DFT results

Calculations on Li$_{2}$MnTeO$_{6}$ [P$\bar{3}$1c, trigonal] with r²SCAN yield a largest atomic moment of 2.47 μB, a magnetisation of 0.00 T and a lead of parallel spins over the best other order of -6 meV per magnetic atom.
Calculations on Eu$_{2}$AuAs [R$\bar{3}$m, rhombohedral] with GGA-PBE yield a largest atomic moment of 6.70 μB, a magnetisation of 1.36 T, a size of the spin polarisation at Fermi level of 91 % and a lead of parallel spins over the best other order of 16 meV per magnetic atom.
With r2SCAN+U, we obtain for CrVO3 [R3c] (remark: the magnetic order is undecided) a largest atomic moment of 2.39 μB, a magnetisation of 0.00 T and a lead of parallel spins over the best other order of -28.6 meV per magnetic atom.
Calculations on CeP5O14 [P1] with r²SCAN (remark: the magnetic order is undecided) yield a largest atomic moment of 0.95 μB, a magnetisation of 0.04 T and a lead of parallel spins over the best other order of -4 meV per magnetic atom.
Calculations on potassium tetrachloroferrate(III) [P1, triclinic] with r2SCAN+U+rVV10 yield a largest atomic moment of 3.90 μB, a magnetisation of 0.00 T and a lead of parallel spins over the best other order of -3.8 meV per magnetic atom.
With r²SCAN, we obtain for Ba$_{3}$Y$_{2}$Cu$_{2}$PtO$_{10}$ [C2/m, monoclinic] a largest atomic moment of 0.62 μB, a magnetisation of 0.00 T and a lead of parallel spins over the best other order of -4 meV per magnetic atom.
Calculations on MnCrO3 [Cc] with r2SCAN+U yield a largest atomic moment of 3.35 μB and a magnetisation of 0.00 T.
With r2SCAN+U, we obtain for Ho$_{2}$NiMnO$_{6}$ [P2$_{1}$/c, monoclinic] (remark: 4f moments left out) a largest atomic moment of 2.70 μB, a magnetisation of 0.54 T and a lead of parallel spins over the best other order of 11 meV per magnetic atom.
Calculations on ZnReF$_{6}$ [P4/m, tetragonal] with r²SCAN yield a largest atomic moment of 1.42 μB, a magnetisation of 0.00 T and a lead of parallel spins over the best other order of -96 meV per magnetic atom.
With r2SCAN+U, we obtain for Mn$_{2}$FeO$_{3}$ [C2/c, monoclinic] a largest atomic moment of 4.25 μB, a magnetisation of 0.00 T and a lead of parallel spins over the best other order of -62 meV per magnetic atom.
With HSE06, we obtain for RbKCu$_{2}$F$_{6}$ [P4/m, tetragonal] a largest atomic moment of 0.81 μB, a magnetisation of 0.00 T and a lead of parallel spins over the best other order of -29 meV per magnetic atom.
With r2SCAN+U, we obtain for MgMn$_{2}$Fe$_{3}$O$_{8}$ [Cm, monoclinic] a largest atomic moment of 3.99 μB, a magnetisation of 0.45 T and a lead of parallel spins over the best other order of -97 meV per magnetic atom.
With r²SCAN, we obtain for Mn$_{2}$OsO$_{6}$ [C2, monoclinic] (remark: the magnetic order is undecided) a largest atomic moment of 3.34 μB and a magnetisation of 0.00 T.
With r2SCAN+U, we obtain for Y2CrVO8 [F222] (remark: the magnetic order is undecided) a largest atomic moment of 0.78 μB, a magnetisation of 0.07 T and a lead of parallel spins over the best other order of 1 meV per magnetic atom.
With r²SCAN, we obtain for TiCoBe4 [Cmmm] a largest atomic moment of 1.09 μB, a magnetisation of 0.00 T, a size of the spin polarisation at Fermi level of 0.0 % and a lead of parallel spins over the best other order of -1 meV per magnetic atom.
Calculations on Fe$_{4}$Ni$_{5}$Ge$_{3}$ [P4/mmm, tetragonal] with r²SCAN yield a largest atomic moment of 2.79 μB, a magnetisation of 0.93 T, a size of the spin polarisation at Fermi level of 21 % and a lead of parallel spins over the best other order of 8 meV per magnetic atom.